{"compound": "TiSnS4", "space_group": "C2/m", "method": "r2SCAN+rVV10", "remark": "has imaginary modes", "most imaginary phonon frequency [cm-1]": -103}
{"compound": "triclinic C4H10CaN2O5", "space_group": "P-1", "method": "r2SCAN+rVV10", "remark": "has imaginary modes", "most imaginary phonon frequency [cm-1]": -36, "highest phonon frequency [cm-1]": 3559, "highest longitudinal phonon frequency at gamma [cm-1]": 3559}
{"compound": "orthorhombic CsTlNiF6", "space_group": "Imma", "method": "r2SCAN+U", "remark": "has imaginary modes", "most imaginary phonon frequency [cm-1]": -29, "highest phonon frequency [cm-1]": 560, "highest longitudinal phonon frequency at gamma [cm-1]": 554}
{"compound": "monoclinic Hg2PCl2", "space_group": "C2/m", "method": "r2SCAN+rVV10", "remark": "has imaginary modes", "most imaginary phonon frequency [cm-1]": -26, "highest phonon frequency [cm-1]": 489}
{"compound": "tetragonal BaAu3Ge", "space_group": "P4/nmm", "method": "r2SCAN", "remark": "has imaginary modes", "most imaginary phonon frequency [cm-1]": -7, "highest phonon frequency [cm-1]": 204}
{"compound": "Pd3CrO6", "space_group": "Cmmm", "method": "r2SCAN", "remark": "has imaginary modes", "most imaginary phonon frequency [cm-1]": -388}
{"compound": "orthorhombic Sr2ZnTiS5", "space_group": "Cmc2_1", "method": "r2SCAN", "remark": "has imaginary modes", "most imaginary phonon frequency [cm-1]": -140, "highest phonon frequency [cm-1]": 385, "highest longitudinal phonon frequency at gamma [cm-1]": 383}
{"compound": "triclinic C2H9NO6P2", "space_group": "P-1", "method": "r2SCAN+rVV10", "remark": "has imaginary modes", "most imaginary phonon frequency [cm-1]": -737, "highest phonon frequency [cm-1]": 3417, "highest longitudinal phonon frequency at gamma [cm-1]": 3417}
{"compound": "monoclinic GaV2O6", "space_group": "Cm", "method": "r2SCAN+U", "remark": "has imaginary modes", "most imaginary phonon frequency [cm-1]": -101, "highest phonon frequency [cm-1]": 1051, "highest longitudinal phonon frequency at gamma [cm-1]": 1051}
{"compound": "trigonal AgSeF6", "space_group": "P312", "method": "r2SCAN", "remark": "has imaginary modes", "most imaginary phonon frequency [cm-1]": -86}
{"compound": "orthorhombic Y3BiO6", "space_group": "Cmc2_1", "method": "r2SCAN", "remark": "has imaginary modes", "most imaginary phonon frequency [cm-1]": -72, "highest phonon frequency [cm-1]": 611, "highest longitudinal phonon frequency at gamma [cm-1]": 609}
{"compound": "tetragonal MnGe2Te2F2", "space_group": "P-4m2", "method": "r2SCAN", "remark": "has imaginary modes", "most imaginary phonon frequency [cm-1]": -164, "highest phonon frequency [cm-1]": 347, "highest longitudinal phonon frequency at gamma [cm-1]": 329}
{"compound": "BaFe2Se4", "space_group": "I4/m", "method": "r2SCAN", "remark": "has imaginary modes", "most imaginary phonon frequency [cm-1]": -26, "highest phonon frequency [cm-1]": 311}
{"compound": "BiMgTeO6", "space_group": "P-31c", "method": "r2SCAN", "remark": "has imaginary modes", "most imaginary phonon frequency [cm-1]": -341}
{"compound": "Hf(SeO4)2", "space_group": "P-3m1", "method": "r2SCAN+rVV10", "remark": "has imaginary modes", "most imaginary phonon frequency [cm-1]": -50, "highest phonon frequency [cm-1]": 1064, "highest longitudinal phonon frequency at gamma [cm-1]": 1054}
{"compound": "cubic Fe3Al", "space_group": "Fm-3m", "method": "r2SCAN", "remark": "has imaginary modes", "most imaginary phonon frequency [cm-1]": -51, "highest phonon frequency [cm-1]": 367}